Si4O5N2 glass, reaction Si-N + HF → Si-F + H-N of one molecule with one Si-N bond, at one 1.62 Å bond picked for a low transition state, with the attacked Si bonded to 4 N, and the leaving N to 2 Si at an angle of 142° to the bond
functional: transition-state theory on r2SCAN+rVV10
remark: not checked against measurements; a learned potential made the glass; the attacked bond doesn't fully break; no tunnelling or back reaction
log10 of the frequency factor in s⁻¹ at 25 °C, zero-point term included: 13.6
decadic logarithm of the rate coefficient in s⁻¹ for a molecule in the site neighbouring the bond at 400 °C: 11.0
log10 of the reaction rate per bond in s⁻¹ at 400 °C, in equilibrium with the gas at 1 bar: 8.2
log10 of the frequency factor in s⁻¹ at 400 °C, zero-point term included: 12.9
decadic logarithm of the rate coefficient in s⁻¹ for a molecule in the site neighbouring the bond at 900 °C: 11.6
log10 of the reaction rate per bond in s⁻¹ at 900 °C, in equilibrium with the gas at 1 bar: 7.2